DFT (r2SCAN) run on FrWCl7 (P6_3/mmc) finished: V/N = 39 A^3/atom
DFT (r2SCAN) run on β-Nb2C (P-31m), (21-31) surface finished: work function φ = 3.7 eV
r2SCAN+rVV10 run on HfO2 (Pbcn) finished: enthalpy of formation = -3.8 eV atom⁻¹; vs experimental value: HfO2 (phase not stated): formation enthalpy -1113.5 kJ/mol (298 K)
DFT (r2SCAN) run on Fe2CoIr3 (Cmmm), (311) face finished: surface energy σ = 2.4 J/m2
DFT (r2SCAN) run on Fe3GeH (Pm-3m) finished: bulk modulus B = 152 GPa
r2SCAN+rVV10 run on Zr2WSe7 (P-3m1) finished: enthalpy of formation = -0.8 eV atom⁻¹
DFT (r2SCAN) run on Zn3RuO4 (I4/mmm) finished: V/N = 10 A^3/atom
DFT (r2SCAN) run on ReFeNi2 (C2/m) finished: enthalpy of formation = 0.0 eV atom⁻¹
DFT (r2SCAN) run on AgGaSiO5 (P1) finished: V/N = 14 A^3/atom
r2SCAN+rVV10 run on Ga2TeF4 (Pc) finished: magnetization M = 0.0 μB per atom
r2SCAN+rVV10 run on CsBi2VO6 (Cc) finished: magnetization M = 0.0 μB per atom
r2SCAN+U+rVV10 run on CoHfSnO6 (P321) finished: calculated minimum vertical gap between the valence and conduction bands = 1.66 eV
DFT (r2SCAN) run on Cu3Zn2O5 (P-4m2) finished: density = 5.96 g/cm³, signed distance to the hull of all other phases (positive above) = 40 meV per atom, cohesive energy = 3.96 eV atom⁻¹
r2SCAN+U run on Cr2VO6 (P4_2/mnm) finished: density = 4.81 g/cm³, DOS(EF) = 0.16 per eV per atom
r2SCAN+rVV10 run on CsRbCu4F12 (I-4m2), (213) surface finished: surface energy σ = 0.6 J/m2
DFT (r2SCAN) run on GaAlBN3 (P21) finished: V/N = 10 A^3/atom
DFT (r2SCAN) run on Gd3Sc5O12 (Ia-3d) finished: calculated band gap Eg = 4.4 eV
hybrid DFT (HSE06) run on Li4SeO5 (I4/m) finished: calculated band gap Eg = 3.8 eV
DFT (r2SCAN) run on BiGaO3 (Pcca), (010) face finished: E_vac − E_VBM = 4.9 eV
DFT (r2SCAN) run on FeNb5O14 (C2/m) finished: bulk modulus B = 149 GPa
DFT (r2SCAN) run on MgCuAl4 (Cmcm) finished: density = 3.24 g/cm³, signed distance to the hull of all other phases (positive above) = 49 meV per atom, cohesive energy = 3.41 eV atom⁻¹, DOS(EF) = 0.31 per eV per atom
DFT (r2SCAN) run on LiY4Co3C4 (Fmmm) finished: enthalpy of formation = -0.3 eV atom⁻¹
r2SCAN+rVV10 run on ZnAl2SnO6 (P-1) finished: magnetization M = 0.0 μB per atom
hybrid DFT (HSE06) run on NaSr3RuO6 (R-3c) finished: calculated minimum vertical gap between the valence and conduction bands = 2.93 eV
DFT (r2SCAN) run on W2N3 (P6_3/mcm) finished: density = 12.63 g/cm³, cohesive energy = 6.63 eV atom⁻¹, DOS(EF) = 0.03 per eV per atom
r2SCAN+U run on Cu2(BO3)(NO3) (C2) finished: largest atomic magnetic moment = 0.69 μ_B, volume magnetization μ0M = 0.00 T, E(lowest non-FM order) − E(FM) = -13 meV per magnetic atom
DFT (r2SCAN) run on WMnCo2 (P3m1) finished: largest atomic magnetic moment = 3.69 μ_B, volume magnetization μ0M = 0.00 T, abs(P(EF)) = 0.00 %, E(lowest non-FM order) − E(FM) = -6 meV per magnetic atom
DFT (r2SCAN) run on MnFe2Ir (Amm2) finished: largest atomic magnetic moment = 3.64 μ_B, volume magnetization μ0M = 2.20 T, abs(P(EF)) = 46 %, E(lowest non-FM order) − E(FM) = 6 meV per magnetic atom
DFT (r2SCAN) run on CaMg5Zn3P6 (P31m), (2-1-12) face finished: surface energy σ = 0.8 J/m2
r2SCAN+rVV10 run on CuSc2TeO6 (Cm) finished: V/N = 12 A^3/atom
r2SCAN with independent particles and HSE06's gap, at 589 nm run on Nb9O21(AsO4) (I-4), gap: HSE06, wavelength: 589, thickness: 500 finished: refractive index at 589 nm (for photon energies below the direct gap) = 2.25, birefringence at 589 nm (if below the direct band gap) = 0.020
r2SCAN+U run on NiScRhO5 (I4/mmm) finished: V/N = 13 A^3/atom